Simulation summary

crystal & symmetry & method & volume per atom [Å³/atom] \\
\hline
Cs$_5$CuSb$_2$ & R$\bar{3}$m, No. 166 & r²SCAN & 44.8 \\